Calculated properties

monoclinic PdPt3Te4 (space group Cm), +1% biaxial strain in the (010) plane by PBE+D3(BJ) -> lattice constant a 13.34 Å, unit cell dimension b 3.941 Å, cell parameter along the c axis 6.939 Å, density ρ 11.11 g/cm3, average nearest-neighbor distance 2.606 Å, shortest Pd nearest-neighbour distance 2.615 Å
NaLi3H8N4 (space group C2), at 4.5 GPa by DFT-PBEsol -> lattice constant a 7.397 Å, unit cell dimension b 9.549 Å, cell parameter along the c axis 4.657 Å, density ρ 1.496 g/cm3, average nearest-neighbor distance 1.296 Å, shortest N nearest-neighbour distance 1.029 Å
orthorhombic Sr2PdAu3Ge4 (space group C222) by DFT-r2SCAN -> lattice constant a 6.378 Å, unit cell dimension b 10.31 Å, cell parameter along the c axis 6.394 Å, density ρ 9.185 g/cm3, average nearest-neighbor distance 2.738 Å
orthorhombic Fe3CoPd4Ni4 (space group Pmm2), -1.6% biaxial strain in the (001) plane by DFT-PBEsol -> lattice constant a 3.565 Å, unit cell dimension b 3.574 Å, cell parameter along the c axis 11.28 Å, density ρ 10.24 g/cm3, average nearest-neighbor distance 2.524 Å, shortest Co nearest-neighbour distance 2.524 Å